[optB88-vdW] SrRu2IrGa4 (#166), Pt incorporated on the Ir sublattice, 1 of 4 replaced (remark: doubtful: it includes the strain energy of another functional's geometry): energy of substitution = -0.39 eV
[MACE-MPA-0 (machine-learned potential)] BaScAuS3 (#11): lowest optical-branch frequency at the BZ center (negative for an imaginary mode) = 38.76 cm⁻¹
[EAM (force field)] Ta2W3 (#123): lowest optical-branch frequency at the BZ center (negative for an imaginary mode) = 52.94 cm⁻¹
[GGA-PBEsol] Mg2Co3Ga, slab model of the (10-10) surface, thickness t ≈ 8 Å (ordered-cell indices), Ru substitution at the outermost Co sites: DOS near E_F (about ±0.2 eV) = 1.010 states/eV per atom, spin polarization near the Fermi level = -45.18 %, max. atomic spin moment m_s = 1.393 μ_B
[GGA-PBEsol] Zr5Fe2Pd (#140): DOS near E_F (about ±0.4 eV) = 1.010 states/eV per atom
[GGA-PBEsol] L12 VPd3, Co incorporated on the Pd sublattice, 1 of 24 replaced (remark: doubtful): DOS near E_F (about ±0.4 eV) = 0.990 states/eV per atom, spin polarization near the Fermi level = 78.62 %, net spin magnetic moment per cell = 8.511 μ_B, max. atomic spin moment m_s = 1.467 μ_B
[HSEsol] hexagonal Ti5Si3: DOS near E_F (about ±0.4 eV) = 0.411 states/eV per atom
[HSE06 hybrid DFT] CoPd2 (C2/m), (100) surface, 9.7 Å film: calculated VBM–CBM gap = 0.00 eV